Relaxed structures from a DFT study of an O vacancy near the interface of amorphous Al2O3 on bixbyite In2O3(001)

They can include metastable forms and reference structures, such as a clean host or a free molecule. Learned potentials proposed many of the starting structures, and made any amorphous part.

A periodic cell (Al88In96O275, charge +2), relaxed in HSE06:
459
Lattice="10.1571 10.1571 0 -10.1571 10.1571 0 0 0 26.5713" pbc="T T T"
O 1.557 11.347 0.018
O -0.592 13.384 0.006
O -3.713 3.991 0.193
O 1.821 4.309 0.214
O -3.712 14.141 0.212
O 1.931 14.661 0.244
O -6.302 9.448 0.375
O 3.831 9.46 0.365
In 5.143 5.517 0.986
In -7.512 7.753 0.973
In 0.077 15.173 1.032
In -2.295 2.672 1.122
In 7.557 7.742 1.109
In 2.587 7.886 1.137
In 0.179 19.976 1.076
In 0.052 4.912 1.159
In -2.523 7.749 1.181
In 0.159 9.998 1.17
In 2.693 2.749 1.292
In -4.796 5.439 1.281
In 5.284 10.73 1.257
In -2.245 12.937 1.26
In 2.711 12.983 1.272
In -4.966 10.647 1.391
O -0.845 1.239 2.094
O -3.824 9.091 2.144
O 6.292 9.1 2.122
O 1.201 16.604 2.137
O 1.144 6.454 2.153
O -0.903 11.485 2.175
O -6.009 14.237 2.175
O -6.145 6.798 2.34
O 3.94 6.821 2.31
O 4.194 14.213 2.258
O -8.465 9.187 2.416
O -3.489 16.468 2.432
O -1.448 4.116 2.5
O -3.353 6.351 2.543
O -1.091 8.722 2.49
O 1.632 9.249 2.453
O -1.366 14.383 2.507
O -1.114 18.804 2.453
O -6.529 11.501 2.596
O 3.652 11.493 2.561
O -3.693 11.886 2.599
O 6.49 11.883 2.629
O 1.34 3.654 2.702
O 1.38 13.803 2.704
In 2.641 5.256 3.332
In 7.811 10.268 3.329
In 2.65 15.412 3.345
In -2.358 10.307 3.395
In 5.504 7.751 3.64
In -0.2 2.665 3.711
In -4.646 7.749 3.702
In 0.436 7.774 3.704
In 0.455 17.921 3.652
In 4.911 12.838 3.779
In -5.266 12.897 3.759
In -0.159 12.905 3.765
In -7.527 10.306 4.039
In 2.667 10.345 4.048
In -2.423 15.432 4.024
In -2.382 5.216 4.091
O 3.987 8.723 4.737
O 1.337 1.706 4.848
O -1.079 6.812 4.816
O -6.166 8.734 4.758
O 6.769 9.183 4.844
O -3.721 13.848 4.808
O 6.432 13.836 4.836
O -1.08 16.977 4.791
O 3.648 4.153 4.9
O 1.708 6.374 4.877
O -3.39 9.19 4.866
O 8.732 11.425 4.866
O -1.417 11.459 4.891
O 1.343 11.875 4.868
O 3.653 14.297 4.925
O 1.705 16.526 4.879
O -3.849 6.438 5.249
O 6.296 6.447 5.213
O -8.927 9.108 5.215
O 1.242 9.126 5.218
O -0.963 4.037 5.269
O -6.062 11.511 5.271
O 4.094 11.499 5.295
O -0.99 14.224 5.269
In 0.139 0.498 6.241
In -2.393 2.693 6.244
In 2.682 2.708 6.241
In 0.146 5.585 6.243
In -7.5 7.778 6.228
In -2.421 7.78 6.242
In 2.668 7.782 6.225
In 7.739 7.786 6.211
In -4.948 9.986 6.228
In 5.225 9.961 6.212
In -2.395 12.876 6.249
In -4.943 15.069 6.247
In 0.134 15.756 6.233
In 0.145 10.664 6.255
In 2.685 12.874 6.261
In 5.209 15.057 6.262
O 1.269 4.054 7.206
O -6.075 6.446 7.197
O 4.088 6.444 7.197
O -0.985 9.124 7.181
O -3.823 11.53 7.183
O 6.332 11.516 7.18
O 1.254 14.214 7.21
O -0.991 19.279 7.174
O -6.527 9.21 7.54
O 3.634 9.208 7.541
O -1.046 1.728 7.639
O -3.368 4.127 7.558
O -1.431 6.366 7.557
O 1.328 6.822 7.644
O -3.761 8.767 7.626
O 6.396 8.75 7.619
O -8.447 11.442 7.585
O 1.711 11.443 7.599
O -1.048 11.894 7.647
O -3.374 14.297 7.555
O -1.442 16.528 7.551
O 1.32 16.977 7.644
O -6.135 13.83 7.666
O 4.017 13.832 7.689
In 2.678 5.249 8.441
In -2.408 10.331 8.412
In 7.744 10.323 8.404
In 2.666 15.409 8.443
In 0.495 2.707 8.768
In -5.301 7.797 8.755
In -0.208 7.791 8.771
In 4.854 7.796 8.76
In -4.592 12.869 8.782
In 0.492 12.864 8.778
In 5.565 12.862 8.782
In -0.22 17.947 8.764
In -2.391 5.249 9.096
In -7.486 10.326 9.111
In 2.671 10.321 9.118
In -2.393 15.41 9.098
O -3.742 6.83 9.826
O 6.407 6.825 9.835
O -1.042 3.674 9.855
O 1.327 8.756 9.907
O -1.43 9.219 9.936
O 8.716 9.213 9.927
O -3.368 11.45 9.935
O 6.786 11.446 9.929
O -6.142 11.89 9.925
O 4.01 11.887 9.929
O -1.048 13.828 9.87
O 1.322 18.92 9.881
O 1.708 4.131 9.98
O 3.629 6.388 9.965
O 1.702 14.286 9.985
O 3.628 16.549 9.956
O -3.794 4.071 10.294
O -0.958 6.439 10.323
O -6.076 9.157 10.309
O 4.075 9.151 10.319
O -3.791 14.225 10.3
O -0.969 16.594 10.326
O 1.25 1.368 10.352
O 1.248 11.517 10.364
In -2.376 2.72 11.262
In 2.683 2.686 11.34
In 0.146 4.893 11.301
In -4.909 5.615 11.27
In 5.245 5.605 11.28
In -7.48 7.825 11.295
In -2.42 7.795 11.275
In 2.677 7.817 11.317
In 7.717 7.794 11.273
In 0.123 9.992 11.321
In -4.958 10.686 11.316
In 5.191 10.69 11.317
In 2.675 12.842 11.345
In -2.372 12.871 11.28
In 0.137 15.042 11.305
In 0.113 20.157 11.293
O -3.858 9.139 12.217
O 6.282 9.139 12.216
O -6.022 14.193 12.172
O 4.131 14.202 12.158
O 1.234 16.588 12.345
O -0.991 1.371 12.358
O 1.239 6.429 12.376
O -0.978 11.527 12.384
O -1.404 4.126 12.604
O -3.35 6.371 12.582
O -8.486 9.193 12.646
O -3.73 11.958 12.621
O 6.417 11.974 12.607
O -1.396 14.274 12.632
O -3.36 16.522 12.6
O -1.073 18.935 12.625
O 1.372 3.654 12.747
O -6.129 6.879 12.666
O 4.027 6.869 12.687
O -1.045 8.76 12.65
O 1.678 9.18 12.697
O -6.53 11.461 12.831
O 3.619 11.469 12.839
O 1.365 13.81 12.758
In 2.746 5.264 13.398
In -2.471 10.279 13.425
In 7.661 10.292 13.411
In 2.743 15.437 13.379
In 0.417 7.745 13.845
In -5.225 12.874 13.836
In 4.923 12.905 13.821
In 0.379 17.909 13.774
In -0.168 2.724 13.872
In 5.519 7.735 13.919
In -4.632 7.751 13.904
In -0.153 12.877 13.914
In -2.274 5.325 14.123
In -2.274 15.459 14.139
In -7.59 10.209 14.261
In 2.575 10.223 14.284
O 3.915 4.285 14.819
O 3.881 14.452 14.807
O -1.23 6.988 14.881
O -3.172 8.961 14.875
O 6.968 8.962 14.863
O -1.245 17.137 14.852
O 1.055 1.409 15.046
O -5.99 9.037 14.963
O 4.175 9.048 14.986
O -3.429 3.577 15.054
O 1.054 11.537 15.086
O -3.418 13.703 15.053
O -0.77 4.197 15.246
O -4.031 6.164 15.214
O -1.469 11.251 15.217
O 8.671 11.279 15.185
O -4.35 11.396 15.197
O 5.805 11.41 15.157
O 2.13 16.415 15.248
O 2.156 6.253 15.281
O -0.801 14.31 15.323
O -4.007 16.301 15.261
O 1.097 19.049 15.416
O 1.178 8.868 15.533
Al -2.893 12.138 15.779
Al 7.247 12.163 15.757
Al -2.162 8.072 15.946
Al 7.977 8.059 15.916
Al 4.782 10.322 16.043
Al -0.033 0.158 16.057
Al -5.369 10.275 16.06
Al 0 10.307 16.108
Al -4.182 4.743 16.184
O -6.812 11.3 16.209
O 3.353 11.339 16.224
Al -4.153 14.848 16.199
Al 3.114 4.934 16.278
Al 3.055 15.076 16.277
O 1.652 3.879 16.445
O 1.614 14.001 16.409
Al 0.082 4.786 16.641
Al 1.913 2.055 16.67
Al 1.768 7.297 16.725
Al 1.924 12.227 16.728
Al 0.069 14.916 16.708
Al 1.67 17.443 16.651
O -0.987 9.021 16.932
O -1.039 19.195 16.888
O -5.503 14.188 17.141
O 4.618 14.243 17.112
O 0.197 6.481 17.191
O 0.108 16.65 17.191
O 7.005 7.642 17.349
O -2.77 4.897 17.351
O -3.11 7.616 17.351
O -2.7 15.005 17.352
O 0.632 1.042 17.486
O 0.676 11.18 17.548
O 7.256 12.223 17.528
O 3.181 6.224 17.569
O -4.586 9.892 17.569
O 5.554 9.973 17.565
O -2.843 12.207 17.55
O 2.853 16.27 17.634
O 1.456 18.643 18.002
O -0.483 3.839 18.121
Al -2.222 3.499 18.335
O 1.516 8.312 18.264
O -0.378 14.079 18.309
Al -2.647 16.459 18.322
Al -0.308 18.273 18.309
O 2.415 2.656 18.429
Al -2.613 6.315 18.377
Al -0.28 8.084 18.36
Al -2.144 13.626 18.387
Al 5.848 8.453 18.49
O 2.459 12.916 18.474
Al -6.04 13.261 18.53
Al -4.309 8.308 18.567
Al 4.171 13.369 18.558
Al -3.638 10.958 18.695
Al 6.511 11.027 18.72
O -6.02 8 18.972
Al 0.984 3.528 19.134
Al 4.107 6.236 19.148
O 4.198 8.092 19.127
O 5.987 6.374 19.191
Al -9.374 10.85 19.226
Al -7.578 8.692 19.337
Al 0.779 10.832 19.291
O -3.962 6.607 19.407
O -1.281 6.926 19.419
O -5.144 11.929 19.367
O 5.018 11.993 19.402
Al 1.108 13.728 19.357
Al 3.397 16.398 19.378
O -1.363 17.102 19.386
O 4.171 4.451 19.65
Al 2.593 8.639 19.624
O -3.332 9.405 19.587
O 6.842 9.433 19.562
O -0.406 9.508 19.616
O 4.295 14.74 19.648
O -0.397 19.679 19.559
O -3.217 3.92 19.708
O -3.186 14.051 19.728
O 1.46 5.002 19.815
O -7.697 10.392 19.775
O 2.458 10.397 19.82
O -2.419 11.586 20.03
O 7.724 11.62 20.047
O 0.281 2.184 20.1
O 0.315 12.337 20.176
O 1.903 14.982 20.305
O 2.104 17.449 20.279
Al -4.226 5.316 20.59
Al -1.907 9.832 20.642
Al 8.294 9.864 20.606
Al -4.08 15.428 20.655
Al -6.205 11.14 20.756
Al 3.926 11.183 20.796
Al -3.611 12.687 20.904
Al 6.472 12.745 20.916
O 2.297 7.495 20.974
Al 1.49 5.924 21.24
O 4.471 6.2 21.16
O -5.874 6.276 21.215
Al -1.637 6.79 21.212
Al -1.512 16.968 21.207
Al 3.811 4.229 21.399
Al 3.674 14.412 21.404
Al -0.925 2.285 21.489
O -6.985 12.63 21.515
O 3.109 12.649 21.529
Al -0.86 12.429 21.575
Al 1.702 16.315 21.647
O -2.871 5.69 21.739
O 8.033 8.414 21.713
O -4.585 11.359 21.708
O 5.534 11.397 21.748
O -2.768 15.884 21.706
O -2.261 8.377 21.792
O -6.391 9.508 21.791
O 3.728 9.519 21.823
O -4.634 14.07 21.8
O 5.44 14.117 21.782
O -0.132 6.143 21.949
O -0.956 10.693 22.015
O 9.219 10.726 21.982
O -0.068 16.283 21.981
O -2.41 2.963 22.106
Al 3.956 7.669 22.106
O -2.374 13.096 22.119
Al -6.149 7.728 22.207
O 2.393 4.725 22.323
O 0.127 3.402 22.454
O 0.151 13.568 22.533
Al 1.81 2.867 22.685
O 2.526 14.845 22.732
Al 1.84 13.05 22.826
O -8.625 11.167 22.934
O 1.536 11.167 22.945
O 2.415 17.522 22.861
Al -3.217 4.26 23.086
Al -3.243 14.337 23.146
O 5.45 7.835 23.243
Al 7.1 8.405 23.238
Al -7.194 10.182 23.209
Al 3.003 10.228 23.239
Al -0.184 4.984 23.338
Al -3.194 8.298 23.34
Al 0.033 0.133 23.389
Al 0.061 10.27 23.382
Al -4.403 11.301 23.431
Al -0.235 15.148 23.394
O -4.912 7.752 23.496
Al 5.789 11.375 23.485
O 3.174 7.181 23.65
O 0.164 8.578 23.915
O 7.022 10.099 23.938
O -3.216 10.024 23.992
O 0.144 18.785 23.953
O -5.991 11.06 24.149
O -1.687 4.743 24.153
O -4.001 5.425 24.187
O 4.195 11.062 24.195
O -3.95 12.831 24.166
O 6.174 12.93 24.179
O -1.783 14.875 24.158
O -4.172 15.503 24.169
O -2.138 17.567 24.342
O 1.739 3.239 24.481
O 0.93 5.92 24.473
O -2.165 7.454 24.474
Al 1.73 7.8 24.505
Al 1.772 17.885 24.534
Al 4.825 6.635 24.558
O 1.691 13.299 24.614
O 0.847 16.035 24.552
O -7.633 9.368 24.655
O 2.446 9.446 24.677
O -0.597 1.116 24.785
O -0.622 11.241 24.76
Al -5.311 6.36 24.915
Al 2.341 15.038 25.131
Al 2.209 4.877 25.202
Al -2.632 5.861 25.247
Al -2.729 16.071 25.179
Al -2.167 10.543 25.349
O 4.129 14.758 25.331
Al -0.654 7.795 25.425
Al 7.988 10.564 25.374
O 3.141 16.97 25.445
Al -0.69 17.962 25.377
Al 0.539 2.34 25.571
Al 0.484 12.45 25.592
Al 5.273 13.428 25.603
O 3.703 5.745 25.694
Al -6.904 10.613 25.761
Al 3.223 10.667 25.792
Al -4.347 12.809 25.852
O 6.088 6.869 26.161
O 1.052 7.903 26.223
O -4.096 6.737 26.31
O -1.423 9.231 26.342
O 8.637 9.177 26.294
O 0.894 18.246 26.32
O -3.212 11.468 26.415
O -0.599 3.237 26.54
O 6.94 11.326 26.507
O -8.496 11.395 26.502
O -5.859 12.1 26.495
O 4.198 12.171 26.468
O -1.372 16.532 26.497
O -1.328 6.393 26.555

A periodic cell (Al88In96O275, charge +1, net moment 1 μB), relaxed in HSE06:
459
Lattice="10.1571 10.1571 0 -10.1571 10.1571 0 0 0 26.5713" pbc="T T T"
O -0.593 13.386 0.02
O -1.354 16.466 0.008
O 1.912 4.484 0.063
O -3.643 14.353 0.056
O -3.744 3.988 0.172
O -6.274 9.588 0.298
O 1.925 14.611 0.25
O 3.803 9.452 0.398
In -7.465 7.826 0.944
In -2.302 2.696 1.115
In 0.107 4.954 1.052
In -2.333 12.927 1.14
In 0.208 19.996 1.078
In 2.722 2.867 1.184
In -2.561 7.794 1.188
In 7.608 7.783 1.161
In 2.529 7.907 1.153
In 0.102 10.037 1.193
In -4.878 10.807 1.212
In 0.108 15.1 1.154
In -4.8 5.451 1.286
In 5.301 5.563 1.267
In 5.266 10.735 1.266
In 2.714 12.963 1.277
O -0.853 1.258 2.073
O 6.3 9.12 2.136
O -3.872 9.152 2.123
O 1.214 16.612 2.145
O 1.14 6.497 2.151
O -0.929 11.519 2.178
O 4.181 14.222 2.249
O -5.976 14.287 2.197
O -6.146 6.828 2.31
O 3.939 6.87 2.359
O -8.425 9.192 2.39
O 1.596 9.291 2.449
O -1.425 4.155 2.456
O -3.367 6.377 2.532
O -1.125 8.746 2.5
O -6.509 11.574 2.497
O -1.449 14.348 2.497
O -3.397 16.549 2.52
O -1.082 18.844 2.467
O 1.353 3.712 2.599
O 3.641 11.506 2.563
O 6.478 11.91 2.62
O -3.703 11.97 2.601
O 1.347 13.818 2.695
In 2.623 5.292 3.348
In 7.819 10.314 3.336
In 2.655 15.437 3.342
In -2.412 10.355 3.377
In -0.18 2.715 3.661
In -4.658 7.801 3.682
In 0.407 7.806 3.712
In 5.509 7.821 3.702
In 0.481 17.939 3.658
In -5.276 12.903 3.756
In -0.207 12.898 3.751
In 4.911 12.863 3.785
In -7.495 10.359 3.969
In -2.376 5.242 4.062
In 2.645 10.373 4.061
In -2.394 15.429 4.082
O -6.178 8.767 4.748
O 1.348 1.752 4.799
O -1.094 6.833 4.819
O 3.974 8.77 4.764
O 8.748 11.469 4.85
O -3.741 13.877 4.831
O 6.438 13.865 4.827
O -1.064 17.001 4.802
O 3.632 4.177 4.895
O 1.688 6.404 4.883
O -3.405 9.221 4.865
O 6.776 9.231 4.86
O -1.447 11.473 4.9
O 1.323 11.905 4.865
O 3.651 14.322 4.917
O 1.716 16.548 4.886
O -0.952 4.063 5.24
O -3.859 6.465 5.228
O 6.302 6.48 5.237
O -8.914 9.154 5.181
O 1.228 9.15 5.223
O -6.071 11.53 5.246
O 4.087 11.532 5.296
O -0.983 14.237 5.282
In 0.148 0.528 6.211
In -2.382 2.725 6.233
In 2.673 2.731 6.231
In 0.134 5.606 6.245
In -7.5 7.816 6.22
In -2.437 7.801 6.235
In 2.653 7.809 6.237
In 7.75 7.817 6.224
In -4.959 10.008 6.222
In 5.218 10.002 6.235
In 0.143 15.781 6.242
In 0.126 10.687 6.256
In -2.41 12.89 6.26
In 2.675 12.903 6.259
In -4.953 15.093 6.252
In 5.212 15.09 6.256
O 1.258 4.073 7.209
O -6.076 6.472 7.199
O 4.079 6.469 7.199
O -0.998 9.142 7.181
O -3.843 11.549 7.192
O 6.338 11.549 7.184
O 1.253 14.239 7.218
O -0.977 19.31 7.173
O -6.53 9.236 7.542
O -1.043 1.755 7.628
O -3.365 4.15 7.557
O -1.44 6.384 7.561
O -3.771 8.785 7.628
O 6.4 8.782 7.629
O 3.633 9.232 7.551
O -8.449 11.462 7.571
O 1.704 11.465 7.597
O -3.38 14.318 7.566
O -1.438 16.551 7.559
O 1.326 17.008 7.646
O 1.32 6.839 7.651
O -1.06 11.912 7.658
O -6.144 13.849 7.665
O 4.02 13.856 7.685
In 2.669 5.266 8.443
In -2.422 10.346 8.414
In 7.754 10.353 8.405
In 2.669 15.432 8.444
In 0.491 2.723 8.766
In -5.306 7.815 8.757
In -0.22 7.808 8.77
In 4.857 7.816 8.76
In -4.604 12.889 8.787
In 0.489 12.884 8.779
In 5.567 12.885 8.783
In -0.216 17.97 8.768
In -2.392 5.262 9.101
In -7.493 10.344 9.108
In 2.668 10.343 9.119
In -2.394 15.428 9.1
O -3.75 6.84 9.834
O 6.406 6.843 9.839
O -1.045 3.681 9.875
O 1.321 8.776 9.897
O -1.443 9.232 9.936
O 8.717 9.235 9.932
O -3.378 11.465 9.943
O 6.789 11.463 9.941
O -6.152 11.906 9.931
O 4.015 11.903 9.933
O -1.05 13.845 9.875
O 1.322 18.937 9.894
O 1.704 4.144 9.986
O 3.629 6.403 9.964
O 1.705 14.304 9.988
O 3.629 16.563 9.966
O -3.788 4.081 10.305
O -0.967 6.45 10.333
O -6.082 9.172 10.313
O 4.078 9.168 10.321
O -3.794 14.241 10.306
O -0.969 16.612 10.331
O 1.244 1.382 10.351
O 1.249 11.538 10.364
In -2.375 2.726 11.284
In 2.675 2.698 11.346
In 0.139 4.896 11.306
In -4.913 5.62 11.276
In 5.242 5.621 11.28
In -7.479 7.837 11.302
In -2.439 7.805 11.273
In 2.678 7.833 11.305
In 7.718 7.809 11.274
In 0.113 10.014 11.303
In -4.967 10.702 11.32
In 5.197 10.701 11.322
In -2.38 12.886 11.282
In 2.681 12.855 11.346
In 0.136 15.055 11.303
In 0.112 20.174 11.302
O -3.875 9.149 12.224
O 6.285 9.15 12.232
O -6.024 14.205 12.171
O 4.138 14.205 12.167
O 1.236 16.595 12.349
O -0.984 1.381 12.386
O 1.237 6.435 12.362
O -0.989 11.538 12.378
O -1.397 4.128 12.641
O -3.358 6.376 12.601
O -1.069 8.784 12.633
O -3.739 11.976 12.633
O 6.423 11.976 12.636
O -1.399 14.285 12.636
O -3.359 16.534 12.603
O -1.071 18.943 12.632
O -6.132 6.883 12.681
O 4.025 6.882 12.686
O -8.487 9.201 12.659
O 1.673 9.199 12.666
O 1.361 3.66 12.757
O -6.537 11.47 12.843
O 3.628 11.469 12.847
O 1.36 13.817 12.752
In 2.744 5.275 13.391
In -2.49 10.292 13.423
In 7.669 10.292 13.434
In 2.741 15.432 13.378
In 0.383 7.761 13.782
In -5.236 12.889 13.849
In 0.38 17.914 13.775
In -0.156 2.728 13.913
In -4.635 7.745 13.916
In 5.526 7.742 13.921
In -0.156 12.883 13.904
In 4.927 12.889 13.853
In -2.278 5.312 14.142
In -2.28 15.468 14.14
In -7.587 10.213 14.271
In 2.584 10.209 14.274
O 3.852 4.255 14.818
O 3.839 14.408 14.807
O -1.232 6.98 14.863
O -3.175 8.954 14.874
O 6.983 8.953 14.886
O -1.235 17.135 14.859
O -5.99 9.042 14.98
O 4.177 9.037 14.992
O 1.066 1.393 15.076
O -3.425 3.563 15.088
O 1.07 11.546 15.066
O -3.429 13.72 15.076
O -4.026 6.145 15.248
O -1.471 11.265 15.199
O 8.685 11.266 15.211
O -4.351 11.398 15.206
O 5.813 11.4 15.215
O 2.137 16.408 15.249
O -0.804 4.152 15.337
O 6.134 6.148 15.257
O 2.167 6.255 15.273
O -0.808 14.305 15.328
O 1.123 8.871 15.448
O 1.108 19.033 15.434
Al -2.894 12.15 15.775
Al 7.266 12.153 15.793
Al -2.162 8.059 15.936
Al 7.998 8.053 15.943
Al -0.015 0.151 16.084
Al -5.37 10.282 16.076
Al -0.01 10.309 16.073
Al 4.8 10.279 16.084
Al -4.129 4.731 16.237
Al -4.134 14.881 16.232
Al 3.07 4.915 16.291
O -6.805 11.306 16.259
O 3.359 11.298 16.253
Al 3.057 15.069 16.274
O 1.618 3.848 16.432
O 1.611 13.997 16.425
Al 1.667 17.443 16.644
Al 1.921 2.062 16.714
Al 0.073 4.754 16.718
Al 1.687 7.287 16.661
Al 1.931 12.216 16.704
Al 0.067 14.912 16.706
O -1.011 9.038 16.91
O -1.015 19.192 16.92
O -5.514 14.231 17.125
O 4.642 14.235 17.114
O 0.131 6.485 17.2
O 0.112 16.642 17.194
O -2.701 4.862 17.396
O -3.092 7.592 17.355
O 7.073 7.591 17.374
O -2.703 15.012 17.389
O 0.644 1.045 17.523
O 0.661 11.193 17.512
O -2.84 12.197 17.547
O -4.583 9.876 17.58
O 5.588 9.887 17.596
O 7.321 12.199 17.571
O 2.852 16.256 17.63
O 2.891 6.109 17.66
O 1.466 18.63 18.016
O 1.479 8.461 18.05
O -0.385 3.919 18.323
Al -0.289 8.104 18.333
O -0.384 14.076 18.306
Al -0.287 18.249 18.342
Al -2.153 3.471 18.407
Al -2.569 6.307 18.391
Al -2.149 13.616 18.39
Al -2.572 16.447 18.398
O 2.46 2.736 18.471
O 2.479 12.89 18.461
Al -5.98 13.321 18.546
Al 4.191 13.336 18.544
Al -4.299 8.278 18.567
Al 5.88 8.294 18.575
Al -3.624 10.944 18.691
Al 6.535 10.959 18.723
O -6.003 7.956 18.973
O 4.176 7.988 19.009
Al 0.781 10.814 19.24
Al -7.547 8.673 19.333
Al -9.38 10.808 19.251
Al 1.118 13.712 19.319
Al 1.097 3.528 19.351
Al 3.483 6.221 19.38
O -3.931 6.577 19.413
O 6.207 6.552 19.411
O -1.255 6.934 19.434
Al 2.611 8.669 19.371
O -5.113 11.95 19.384
O 5.037 11.96 19.402
Al 3.366 16.345 19.375
O -1.257 17.063 19.449
O -3.327 9.385 19.583
O 6.833 9.395 19.611
O -0.401 9.498 19.593
O 4.311 14.7 19.643
O -0.405 19.646 19.605
O -3.208 3.875 19.735
O 4.295 4.525 19.654
O -7.677 10.377 19.744
O -3.195 14.031 19.726
O 2.475 10.377 19.786
O -2.411 11.567 20.027
O 7.742 11.583 20.081
O 0.325 12.306 20.115
O 0.301 2.127 20.154
O 1.917 14.994 20.237
O 1.883 4.766 20.329
O 2.193 7.263 20.348
O 2.119 17.447 20.29
Al -4.211 5.28 20.587
Al -1.906 9.798 20.632
Al -4.193 15.409 20.598
Al 8.261 9.78 20.656
Al -6.205 11.112 20.753
Al 3.932 11.155 20.769
Al -3.674 12.666 20.89
Al 6.461 12.699 20.925
O -5.878 6.225 21.216
O 4.33 6.201 21.226
Al -1.614 6.768 21.221
Al -1.567 16.874 21.246
Al 3.683 4.164 21.4
Al 3.671 14.389 21.391
Al -0.973 2.201 21.494
Al -0.894 12.382 21.469
O -7.055 12.563 21.47
O 3.098 12.606 21.513
Al 1.67 6.071 21.618
Al 1.688 16.303 21.625
O -2.847 5.649 21.736
O -4.612 11.333 21.731
O 7.928 8.306 21.794
O -2.26 8.354 21.797
O 3.746 9.431 21.798
O -6.401 9.455 21.756
O 5.511 11.348 21.756
O -4.7 14.049 21.779
O 5.431 14.081 21.787
O -2.833 15.777 21.765
O -0.106 6.107 21.953
O 9.138 10.645 22.026
O -0.952 10.667 21.972
O -0.076 16.223 21.985
O -2.437 2.908 22.138
O -2.387 13.029 22.079
Al -6.155 7.688 22.186
Al 3.993 7.664 22.154
O 0.103 3.345 22.433
O 0.162 13.488 22.422
Al 1.767 2.731 22.703
O 2.516 4.542 22.744
O 2.472 14.815 22.674
O -8.689 11.038 22.844
Al 1.828 12.986 22.794
O 2.463 7.208 22.916
O 2.409 17.505 22.866
O 1.531 11.088 23.014
Al -3.131 14.318 23.043
Al -3.251 4.218 23.093
Al -7.236 10.097 23.171
Al 2.971 10.103 23.222
Al -0.262 4.91 23.305
Al -3.213 8.307 23.344
Al 7.029 8.26 23.344
Al -0.008 0.033 23.394
O 5.281 7.648 23.449
Al -0.018 10.288 23.389
Al -0.104 15.046 23.372
O -4.927 7.733 23.482
Al -4.448 11.332 23.481
Al 5.731 11.322 23.498
O 0.062 8.618 23.943
O -3.254 10.029 24.005
O 6.903 9.975 23.985
O 0.073 18.687 23.954
O -6.079 11.06 24.085
O -4.02 12.883 24.143
O -1.624 14.728 24.143
O -1.74 4.695 24.161
O -4.037 5.394 24.178
O 4.116 11.018 24.168
O 6.125 12.875 24.184
O -3.934 15.344 24.271
O 0.896 5.804 24.411
Al 1.566 7.721 24.378
O 1.624 2.975 24.502
O -2.203 7.43 24.471
O -2.223 17.415 24.459
Al 1.751 17.859 24.549
O 2.606 9.171 24.631
O 1.593 13.336 24.563
O 0.873 16.033 24.558
O -7.713 9.375 24.654
O -0.692 11.261 24.749
O -0.671 1.008 24.787
Al 5.117 6.399 24.756
Al 2.221 4.645 24.878
Al -5.332 6.355 24.904
O 3.975 5.043 25.166
Al 2.312 15.02 25.159
Al -2.673 5.841 25.251
O 4.085 14.741 25.282
Al -2.517 15.765 25.325
Al -2.219 10.539 25.385
Al 7.917 10.48 25.39
Al -4.879 13.695 25.441
Al -0.711 17.891 25.407
Al -0.713 7.789 25.457
O 3.145 16.994 25.475
Al 0.433 2.213 25.585
Al 0.439 12.443 25.572
Al 5.232 13.419 25.596
Al -6.959 10.705 25.698
Al 3.198 10.589 25.768
O 1.036 7.786 26.147
O -4.128 6.725 26.292
O 5.9 6.857 26.284
O 8.589 9.105 26.299
O -1.424 9.213 26.349
O -5.942 12.409 26.303
O 0.873 18.233 26.33
O 4.175 12.141 26.444
O -0.598 3.229 26.528
O 1.537 11.288 26.486
O 6.93 11.307 26.521
O -8.562 11.353 26.535
O -1.372 6.382 26.557
O -3.173 11.352 26.551
